{"compound": "[MnF3(H2O)3]⁻(aq)", "system": "distorted octahedral, sextet", "method": "ωB97M-V/SMD//B3LYP-D4 with no outer waters", "Wiberg index for the manganese–fluorine bond": 0.23, "Mn–O(water) Wiberg bond order": 0.10}